Calculated properties

Calculations on LiAgCuO2 (No. 12) with r²SCAN yield a D_calc of 6.38 g/cm³ and an atomisation energy per atom of 3.80 eV/atom.

Calculations on BaAlGeH (No. 156) with r²SCAN yield a D_calc of 4.59 g/cm³, an energy relative to competing phases of -92 meV per atom and an atomisation energy per atom of 3.60 eV/atom.

Calculations on LiBa2OsO6 (Fm-3m) with r²SCAN yield a D_calc of 7.10 g/cm³, an atomisation energy per atom of 5.34 eV/atom and a total DOS at the Fermi energy of 0.37 per eV per atom.

With GGA-PBE, we obtain for Hf3GeO8 (No. 121) a D_calc of 9.17 g/cm³, an energy relative to competing phases of 12 meV per atom and an atomisation energy per atom of 6.98 eV/atom.

Calculations on CoVO(AsO4) (No. 15) with r2SCAN+U yield a D_calc of 4.65 g/cm³ and an energy relative to competing phases of 34 meV per atom.

With r²SCAN, we obtain for scheelite-type rubidium perrhenate a D_calc of 4.95 g/cm³ and an atomisation energy per atom of 5.33 eV/atom. In the lab, RbReO4 (I41/a) shows a density of 4.99 g/cm³ (H0_4).

Calculations on Sb2AsBr2 (C2/m) with r2SCAN+rVV10 yield a D_calc of 4.94 g/cm³, an energy relative to competing phases of 44 meV per atom and an atomisation energy per atom of 2.64 eV/atom.

Calculations on CsVF4 (Pmmn) with r2SCAN+U yield a D_calc of 4.36 g/cm³ and an energy relative to competing phases of -18 meV per atom.

With r2SCAN+rVV10, we obtain for SrNi2O5 (P-1) (no spin) a D_calc of 4.99 g/cm³ and an atomisation energy per atom of 4.83 eV/atom.

With r²SCAN, we obtain for NaLi4F5 (I4/m) a D_calc of 2.72 g/cm³, an energy relative to competing phases of 40 meV per atom and an atomisation energy per atom of 4.27 eV/atom.

With r²SCAN, we obtain for ZrNbC2 (No. 141) a D_calc of 7.15 g/cm³, an energy relative to competing phases of 19 meV per atom, an atomisation energy per atom of 7.66 eV/atom and a total DOS at the Fermi energy of 0.28 per eV per atom.

Calculations on Ti4Mn6NiSi (No. 164) with r²SCAN yield a D_calc of 5.88 g/cm³, an energy relative to competing phases of 39 meV per atom, an atomisation energy per atom of 4.23 eV/atom and a total DOS at the Fermi energy of 0.52 per eV per atom.

With r2SCAN+U, we obtain for Rb3Mn2Pd2F12 (Cm) a D_calc of 4.55 g/cm³ and an energy relative to competing phases of 45 meV per atom.

Calculations on RaNiI6 (No. 148) (non-spin-polarized) with r2SCAN+rVV10 yield a D_calc of 6.01 g/cm³ and an atomisation energy per atom of 2.67 eV/atom.

Calculations on Sc2MgNi2 (No. 127) (non-spin-polarized) with r²SCAN yield a D_calc of 4.51 g/cm³, an atomisation energy per atom of 4.17 eV/atom and a total DOS at the Fermi energy of 0.86 per eV per atom.

Calculations on SrLuF5 (No. 15) with GGA-PBE yield a D_calc of 6.15 g/cm³, an energy relative to competing phases of 5 meV per atom and an atomisation energy per atom of 5.64 eV/atom.

Calculations on LiAlTiO4 (No. 74) with r²SCAN yield a D_calc of 3.55 g/cm³, an energy relative to competing phases of 39 meV per atom and an atomisation energy per atom of 6.13 eV/atom.

With r²SCAN, we obtain for elpasolite K2NaCoF6 a D_calc of 3.42 g/cm³ and an atomisation energy per atom of 4.07 eV/atom.

Calculations on NaFeS2 (No. 92) with r²SCAN yield a D_calc of 2.64 g/cm³, an energy relative to competing phases of 12 meV per atom and an atomisation energy per atom of 3.81 eV/atom.

With r2SCAN+rVV10, we obtain for KGaGeS4 (No. 5) a D_calc of 2.59 g/cm³, an energy relative to competing phases of 48 meV per atom and an atomisation energy per atom of 3.77 eV/atom.

Calculations on PbMnO(BO3) (Pnma) with r2SCAN+U yield a D_calc of 6.40 g/cm³ and an energy relative to competing phases of -29 meV per atom.

Calculations on Mg2FeAl3S8 (No. 160) with r²SCAN yield a D_calc of 2.78 g/cm³, an energy relative to competing phases of 61 meV per atom and an atomisation energy per atom of 4.24 eV/atom.

With r²SCAN, we obtain for Cu2BeSiTe4 (I-42m) a D_calc of 5.58 g/cm³, an energy relative to competing phases of 32 meV per atom and an atomisation energy per atom of 3.35 eV/atom.

Calculations on NaPdZr2F11 (C2/m) with r²SCAN yield a D_calc of 3.85 g/cm³, an energy relative to competing phases of 11 meV per atom and an atomisation energy per atom of 5.14 eV/atom.